Within PBEsol, the neutral V_Sn defect (next to 3 Ag, 3 Pd and 6 Sn) in trigonal PdAg5Sn2 [P3m1, No. 156] (32-atom supercell, referenced to the pure elements) is found to have an E_form of 0.55 eV.